{"formula": "MnPd14In", "sg": "P4/mmm", "xc": "r2SCAN", "mean atomic volume [Å³ per atom]": 15.2}
{"formula": "Eu₃Pd₄As₄", "sg": "Pmmm", "xc": "r2SCAN", "logarithmic volume derivative of the magnetic moment": 0.04, "bulk modulus [GPa]": 87.1}
{"formula": "Sc₇Pt₃", "sg": "P6₃mc", "xc": "r2SCAN", "DOS(EF) (with SOC) [per eV per atom]": 1.19, "spin-orbit-corrected cohesive energy E_coh [eV/atom]": 5.22}
{"formula": "FeCoSn₂", "sg": "P2/m", "xc": "r2SCAN", "n(Fe 3d) per atom summed over filled states": 6.8, "normalized first moment of the occupied Fe 3d projected density of states about EF [eV]": -2.86, "n(Co 3d) per atom summed over filled states": 8.0, "normalized first moment of the occupied Co 3d projected density of states about EF [eV]": -2.09, "n(Sn 5s) per atom summed over filled states": 1.5, "normalized first moment of the occupied Sn 5s projected density of states about EF [eV]": -8.02}
{"formula": "BaRh₅As₃", "sg": "Cmcm", "xc": "r2SCAN", "reflectivity (450 nm) [%]": 53, "reflectivity (550 nm) [%]": 54, "reflectivity (633 nm) [%]": 57, "reflectivity (650 nm) [%]": 57}
{"formula": "Sc₂RuPt", "sg": "Fm3̄m", "xc": "r2SCAN", "interband imaginary permittivity ε″ at 3 eV": 9.5, "interband imaginary permittivity ε″ at 5 eV": 13}
{"formula": "C₃₂H₁₆CuF₁₂N₈Sb₂", "sg": "P1̄", "xc": "r²SCAN+rVV10", "saturation magnetic polarisation Js [T]": 0.013, "spin polarisation P(EF) [%]": 34}
{"formula": "thallium dihydrogen arsenate (TlH₂AsO₄)", "sg": "Fdd2", "xc": "r2SCAN", "main component Vzz of the EFG tensor at As [×10²¹ V/m²]": -8.34, "EFG asymmetry (As)": 0.53, "unsigned quadrupole coupling constant (QCC) of As [MHz]": 62.7, "highest nuclear quadrupole resonance frequency of arsenic [MHz]": 32.8}
{"formula": "Cs3RbAg2As2", "sg": "Pm", "xc": "r²SCAN+SOC", "VB spin splitting [meV]": 0.00, "valence-band spin-splitting coefficient α [eV Å]": 0.06, "conduction band spin-splitting energy [meV]": 0.00}
{"formula": "LaNi5As2", "sg": "Immm", "xc": "r2SCAN", "logarithmic volume derivative of the magnetic moment": 4.80, "bulk modulus [GPa]": 141}
{"formula": "Fr₃VOF₅", "sg": "I4mm", "xc": "HSE06", "highest V on-site moment magnitude within atom-centered spheres [μ_B]": 0.74}
{"formula": "Ni₄Rh₃", "sg": "I4/mmm", "xc": "r2SCAN", "interband imaginary permittivity ε″ at 0.5 eV": 104, "interband imaginary permittivity ε″ at 0.75 eV": 75, "interband imaginary permittivity ε″ at 1 eV": 60, "interband imaginary permittivity ε″ at 1.25 eV": 50, "interband imaginary permittivity ε″ at 1.5 eV": 40, "interband imaginary permittivity ε″ at 2 eV": 24}